Within transition-state theory on HSE06-D3(BJ)//r²SCAN+rVV10, the reaction O-[C4H12NSi]* + MoF6 → O-MoF5* + [C4H12NSi]F at a full inhibitor layer of bis(dimethylamino)dimethylsilane (bound by SiMe2(NMe2)2 + H* → SiC4H12N* + C2H7N; 2.1 per nm²), less one molecule per cell, on amorphous SiO2 surface bearing 4.1 OH groups per nm² (lateral cell area 1.45 nm², under 10 Pa of gas) (remark: not checked against measurements; its electronic state is in doubt; one patch of a glass that a learned potential made; the reference layer relaxed to a lower form; the slab has a lower form; with estimated vibrations) is found to have a log10 of the first-order rate constant for reaction of the adsorbed species, in s⁻¹, at 400 °C of -4.0.